Formula, Symmetry, Case, Theory, Remark, Defect formation energy [eV]
Ge₅Si, "I4̄m2, #119", "neutral point defect v_{Ge} (site 3 of 3), 30-atom cell, Ge-rich", PBE, doubtful: it includes the strain energy of another functional's geometry, 2.28
As₃Ga₂In, "Cm, #8", "neutral point defect v_{In}, 30-atom cell, from the pure elements", revPBE+D3, doubtful: it includes the strain energy of another functional's geometry, 2.22
Al₂AsGa₂P₃, "Pmm2, #25", "neutral point defect Al_{P} (site 1 of 2), 32-atom cell, from the pure elements", PBE, -, 3.53
NbS₂Se₂W, "P6̄m2, #187", "neutral point defect v_{W}, 24-atom cell, from the pure elements", LDA, doubtful: it includes the strain energy of another functional's geometry, 4.57